Simulation summary

wurtzite GaP, (10-10)-plane biaxial strain: +1.5%, cell clamped out of plane by DFT (LDA) → strain energy 5.978 meV atom⁻¹, mean biaxial stress (tension positive) 3.130 GPa
Ca<sub>2</sub>AsPS<sub>6</sub> (R3, #146), under biaxial strain of +0.5% in the (0001) plane by r²SCAN+D3(BJ) → strain energy 0.340 meV atom⁻¹, mean biaxial stress (tension positive) 0.459 GPa